Simulation summary

Crystal  System  Method  Remark  Result
adsorbate-free Ru(0001)  one impact of a neutral 5 eV O atom, at normal incidence, lateral offsets 0.77 Å from Ru at the top and 1.30 Å from Ru 2.0 Å down from the top, surface at 0 K, at F_max on the projectile  r²SCAN molecular dynamics  one trajectory, not a mean  force acting on the projectile 41.2 eV/Å; internuclear distance between the projectile and the closest Ru atom 1.36 Å; instantaneous penetration depth of the projectile from the topmost host atom (negative above it) -1.11 Å
adsorbate-free Cu(100)  one impact of a neutral 25 eV Ar atom, arriving at 90° to the surface plane, directed at a point 0.1 Å from the highest copper atom, line of approach 0.10 Å from top Cu and 1.69 Å from Cu 1.8 Å down from the top, target at 0 K, as the force on the impinging particle reaches its maximum  r²SCAN molecular dynamics  one trajectory, not a mean  force acting on the projectile 69.1 eV/Å; internuclear distance between the projectile and the closest Cu atom 1.38 Å; instantaneous penetration depth of the projectile from the topmost host atom (negative above it) -1.29 Å; projectile kinetic energy 5.29 eV
freestanding 1L h-BN  one impact of a neutral 25 eV Ne atom, incident along the normal, aimed at a point 0.1 Å from the highest B atom, on a line that passes 0.10 Å from B at the top and 1.38 Å from N at the top, slab at 0 K, at the moment of the greatest force on the projectile  r²SCAN molecular dynamics  one trajectory, not a mean  force acting on the projectile 47.8 eV/Å; internuclear distance between the projectile and the closest B atom 1.05 Å; instantaneous penetration depth of the projectile from the topmost host atom (negative above it) -0.85 Å; projectile kinetic energy 4.63 eV
Cl-covered Si0.5Ge0.5(100)(2×1) (two Cl per dimer, one on each atom)  one impact of a neutral 35 eV Ar atom, impinging along the normal, 0.1 Å off the middle of the widest gap between top atoms, lateral distances 1.85 Å to Ge sitting 1.2 Å below the top and 0.23 Å to Ge sitting 2.5 Å below the top, 0 K slab, when the force on the projectile peaks  r²SCAN molecular dynamics  one trajectory, not a mean  force acting on the projectile 63.3 eV/Å; internuclear distance between the projectile and the closest Ge atom 1.46 Å; projectile kinetic energy 5.03 eV
α-quartz SiO2(0001) with 9.7 geminal silanols per nm², after 6.3 exchanges per nm² of OH for F  one impact of a neutral 25 eV Ar atom, incident along the normal, aimed at a point 0.1 Å from the highest Si atom, on a line that passes 1.10 Å from F 0.1 Å above the top and 1.50 Å from O 0.4 Å below the top, slab at 0 K, at the moment of the greatest force on the projectile  r²SCAN molecular dynamics  one trajectory, not a mean  force acting on the projectile 21.0 eV/Å; internuclear distance between the projectile and the closest Si atom 1.73 Å; instantaneous penetration depth of the projectile from the topmost host atom (negative above it) -0.54 Å
ML MoS2  one impact of a neutral 50 eV Ar atom, incident axis tilted 55° from the surface normal, two top-layer S atoms 1.18 and 1.53 Å off axis, slab T = 0 K, at the time step of largest force on the projectile  r²SCAN molecular dynamics  one trajectory, not a mean  force acting on the projectile 26.8 eV/Å; internuclear distance between the projectile and the closest S atom 1.62 Å; instantaneous penetration depth of the projectile from the topmost host atom (negative above it) -1.40 Å; projectile kinetic energy 35.82 eV
hydroxylated monoclinic HfO2(-111) with 2.3 singly coordinated and 2.3 bridging OH per nm², after OH-for-Cl exchange at 3.1 per nm²  one impact of a neutral 25 eV Ar atom, normal incidence, aimed 0.1 Å from the highest Hf atom, on a line passing 1.87 Å from O at the top and 0.10 Å from Hf 1.0 Å below the top, slab at 0 K, at the moment of greatest force on the projectile  r²SCAN molecular dynamics  one trajectory, not a mean  force acting on the projectile 70.3 eV/Å; internuclear distance between the projectile and the closest Hf atom 1.58 Å; instantaneous penetration depth of the projectile from the topmost host atom (negative above it) -0.55 Å
adsorbate-free Al(111)  one impact of a neutral 25 eV Ar atom, arriving at 90° to the surface plane, directed at a point 0.1 Å from the highest aluminum atom, line of approach 0.10 Å from top Al and 1.54 Å from Al 2.5 Å down from the top, target at 0 K, as the force on the impinging particle reaches its maximum  r²SCAN molecular dynamics  one trajectory, not a mean  force acting on the projectile 41.0 eV/Å; internuclear distance between the projectile and the closest Al atom 1.51 Å; instantaneous penetration depth of the projectile from the topmost host atom (negative above it) -1.31 Å; projectile kinetic energy 8.35 eV